First-principles data

| Formula | Space group | System | Theory | Result |
|---|---|---|---|---|
| LaIrRhSnP | P4/nmm | - | HSE12 | average DOS within approximately ±0.4 eV of the Fermi level 0.286 states/eV per atom |
| L12 Pd3Ti | Pm-3m, no. 221 | Zn on the Pd site (ZnPd), 1 out of 24 | PBEsol+SOC | average DOS within approximately ±0.4 eV of the Fermi level 1.100 states/eV per atom |
| Zr4BN3 | Pm-3m | neutral B vacancy, 32-atom cell | r2SCAN+SOC | average DOS within approximately ±0.4 eV of the Fermi level 0.296 states/eV per atom |
| CaRh3O4 | Pm-3n | - | HSEsol | average DOS within approximately ±0.4 eV of the Fermi level 0.404 states/eV per atom |
| intermetallic Zr3Ga5 | Cmcm, no. 63 | Na on the Zr site (NaZr) (9-fold site), 1 out of 12 | hybrid DFT (HSE06) | average DOS within approximately ±0.4 eV of the Fermi level 0.324 states/eV per atom |
| intermetallic Ti3Fe8Al | P3m1, no. 156 | - | DFT (PBEsol) | average DOS within approximately ±0.4 eV of the Fermi level 1.171 states/eV per atom; spin polarization around the Fermi energy -5.99 %; largest local spin magnetic moment μ_spin 1.179 Bohr magnetons |
| intermetallic VNiGa | P-6m2, no. 187 | Pb on the Ga site (Pb_Ga), 1 out of 12 | vdW-DF-C09 | average DOS within approximately ±0.4 eV of the Fermi level 1.025 states/eV per atom |
| Hf3Ti4N7 (hafnium titanium nitride) | I4mm, no. 107 | - | TASK | average DOS within approximately ±0.4 eV of the Fermi level 0.377 states/eV per atom |